Simulation summary

| Formula | System | Theory | Result |
|---|---|---|---|
| gaseous MoCl5(NMe3)⁻ | triplet, anion of: pentachloro(trimethylamine)molybdenum | ωB97X-D3(BJ) | distance from the Mo centre to the nearest ligand Cl atom 2.332 Å; longest center-to-ligand Mo–Cl distance 2.357 Å; Mo–N distance 2.396 Å; smallest Cl–Mo–Cl bond angle 87 deg; widest Cl–Mo–Cl angle 176 deg; smallest ∠(Cl–Mo–N) 85 deg |
| gaseous MoCl5(SMe)⁻ | doublet, anion of: pentachloro(methanethiolato)molybdenum | ωB97X-D3(BJ) | distance from the Mo centre to the nearest ligand Cl atom 2.320 Å; longest center-to-ligand Mo–Cl distance 2.369 Å; Mo–S distance 2.289 Å; smallest Cl–Mo–Cl bond angle 85 deg; widest Cl–Mo–Cl angle 175 deg; smallest ∠(Cl–Mo–S) 84 deg |